Calculations on BeCdSe2 in No. 122 with DFT (r2SCAN) yield a vibrational free energy (50 K) of 39 meV/atom, a vibrational free energy (100 K) of 35 meV/atom, a vibrational free energy (200 K) of 16 meV/atom, a vibrational free energy (298 K) of -12 meV/atom, a vibrational free energy (600 K) of -141 meV/atom and a vibrational free energy (1000 K) of -370 meV/atom.
With r2SCAN+rVV10, we obtain for HgAg2GeTeS3 in No. 8 a vibrational free energy (50 K) of 27 meV/atom, a vibrational free energy (100 K) of 19 meV/atom, a vibrational free energy (200 K) of -8 meV/atom, a vibrational free energy (298 K) of -46 meV/atom, a vibrational free energy (600 K) of -205 meV/atom and a vibrational free energy (1000 K) of -476 meV/atom.
Calculations on angelellite (Fe4O11As2) with r2SCAN+U yield a vibrational free energy (50 K) of 73 meV/atom, a vibrational free energy (100 K) of 72 meV/atom, a vibrational free energy (200 K) of 64 meV/atom, a vibrational free energy (298 K) of 50 meV/atom, a vibrational free energy (600 K) of -30 meV/atom and a vibrational free energy (1000 K) of -190 meV/atom.
With r2SCAN+rVV10, we obtain for C4H14Cl4HgN2 in No. 14 a vibrational free energy (50 K) of 218 meV/atom, a vibrational free energy (100 K) of 216 meV/atom, a vibrational free energy (200 K) of 207 meV/atom, a vibrational free energy (298 K) of 194 meV/atom, a vibrational free energy (600 K) of 132 meV/atom and a vibrational free energy (1000 K) of 14 meV/atom.
Calculations on AgErBaSe3 in No. 63 with r2SCAN+rVV10 yield a vibrational free energy (50 K) of 20 meV/atom, a vibrational free energy (100 K) of 13 meV/atom, a vibrational free energy (200 K) of -14 meV/atom, a vibrational free energy (298 K) of -53 meV/atom, a vibrational free energy (600 K) of -217 meV/atom and a vibrational free energy (1000 K) of -495 meV/atom.
With DFT (r2SCAN), we obtain for anti-CdI2-type Ti2O a vibrational free energy (50 K) of 58 meV/atom, a vibrational free energy (100 K) of 57 meV/atom, a vibrational free energy (200 K) of 50 meV/atom, a vibrational free energy (298 K) of 34 meV/atom, a vibrational free energy (600 K) of -51 meV/atom and a vibrational free energy (1000 K) of -222 meV/atom.
Calculations on Pt2PdCoO6 in No. 65 with r2SCAN+U yield a vibrational free energy (50 K) of 74 meV/atom, a vibrational free energy (100 K) of 72 meV/atom, a vibrational free energy (200 K) of 64 meV/atom, a vibrational free energy (298 K) of 50 meV/atom, a vibrational free energy (600 K) of -30 meV/atom and a vibrational free energy (1000 K) of -189 meV/atom.
Calculations on LiCrMo2O8 in P-1 with r2SCAN+U yield a vibrational free energy (50 K) of 74 meV/atom, a vibrational free energy (100 K) of 73 meV/atom, a vibrational free energy (200 K) of 63 meV/atom, a vibrational free energy (298 K) of 47 meV/atom, a vibrational free energy (600 K) of -38 meV/atom and a vibrational free energy (1000 K) of -204 meV/atom.
Calculations on CrAlS3 in No. 36 with r2SCAN+rVV10 yield a vibrational free energy (50 K) of 51 meV/atom, a vibrational free energy (100 K) of 49 meV/atom, a vibrational free energy (200 K) of 39 meV/atom, a vibrational free energy (298 K) of 19 meV/atom, a vibrational free energy (600 K) of -79 meV/atom and a vibrational free energy (1000 K) of -268 meV/atom.
With DFT (r2SCAN), we obtain for RhPdO2 delafossite a vibrational free energy (50 K) of 70 meV/atom, a vibrational free energy (100 K) of 69 meV/atom, a vibrational free energy (200 K) of 59 meV/atom, a vibrational free energy (298 K) of 43 meV/atom, a vibrational free energy (600 K) of -42 meV/atom and a vibrational free energy (1000 K) of -209 meV/atom.
With r2SCAN+U, we obtain for SrCo3P3O12 in No. 74 a vibrational free energy (50 K) of 86 meV/atom, a vibrational free energy (100 K) of 85 meV/atom, a vibrational free energy (200 K) of 77 meV/atom, a vibrational free energy (298 K) of 64 meV/atom, a vibrational free energy (600 K) of -11 meV/atom and a vibrational free energy (1000 K) of -163 meV/atom.
With DFT (r2SCAN), we obtain for CuCo3Sn2S8 in Imm2 a vibrational free energy (50 K) of 43 meV/atom, a vibrational free energy (100 K) of 41 meV/atom, a vibrational free energy (200 K) of 28 meV/atom, a vibrational free energy (298 K) of 5 meV/atom, a vibrational free energy (600 K) of -105 meV/atom and a vibrational free energy (1000 K) of -310 meV/atom.
With DFT (r2SCAN), we obtain for Sr2Cu(OH)6 in P21/c a vibrational free energy (50 K) of 158 meV/atom, a vibrational free energy (100 K) of 156 meV/atom, a vibrational free energy (200 K) of 148 meV/atom, a vibrational free energy (298 K) of 134 meV/atom, a vibrational free energy (600 K) of 63 meV/atom and a vibrational free energy (1000 K) of -78 meV/atom.
Calculations on RuLaGe3 in No. 107 with DFT (r2SCAN) yield a vibrational free energy (50 K) of 28 meV/atom, a vibrational free energy (100 K) of 23 meV/atom, a vibrational free energy (200 K) of 2 meV/atom, a vibrational free energy (298 K) of -30 meV/atom, a vibrational free energy (600 K) of -172 meV/atom and a vibrational free energy (1000 K) of -419 meV/atom.
With r2SCAN+U, we obtain for MoO2Te in No. 2 a vibrational free energy (50 K) of 51 meV/atom, a vibrational free energy (100 K) of 49 meV/atom, a vibrational free energy (200 K) of 35 meV/atom, a vibrational free energy (298 K) of 14 meV/atom, a vibrational free energy (600 K) of -92 meV/atom and a vibrational free energy (1000 K) of -289 meV/atom.
Calculations on AlZnLa3S7 in No. 173 with DFT (r2SCAN) yield a vibrational free energy (50 K) of 37 meV/atom, a vibrational free energy (100 K) of 34 meV/atom, a vibrational free energy (200 K) of 16 meV/atom, a vibrational free energy (298 K) of -11 meV/atom, a vibrational free energy (600 K) of -137 meV/atom and a vibrational free energy (1000 K) of -362 meV/atom.